Computed values

1. trigonal OTeTi (No. 156): DFT (PBEsol) formation energy from the elements -1.73 eV atom⁻¹
2. trigonal C6GeSi5 (No. 156): PET-MAD-S 1.6 (machine-learned potential) formation energy from the elements -0.22 eV atom⁻¹